First-principles data

GaIn6P7 in R3m by MACE-MPA-0 (machine-learned potential) (remark: without LO-TO splitting) -> ω_max(Γ) 336 cm^-1
CrHfN₂ in P4/mmm, No. 123 by GGA-PBE (remark: without LO-TO splitting) -> ω_max(Γ) 540 cm^-1
4H-Ag in P6₃/mmc, No. 194 by PET-OMat-S (machine-learned potential) (remark: without LO-TO splitting) -> ω_max(Γ) 158 cm^-1
GeOs in P2₁3, No. 198, +1.6% biaxial strain in the (111) plane, other dimensions held by GGA-PBEsol (remark: without LO-TO splitting) -> ω_max(Γ) 306 cm^-1